hexagonal La2O3 [P-3m1], Ge on La's site, charge -2, spin 1/2, about C1 symmetry, nucleus: La with 7 O at 2.33 to 3.15 Å, 3.71 Å from the atom with the most spin | HSE06 (remark: this charge is never the stable one; the isotropic part lacks core polarization) | isotropic hyperfine constant a_iso of ¹³⁹La 14.2 MHz | anisotropic ¹³⁹La hyperfine coupling constant b (A∥ = a + 2b) 3.74 MHz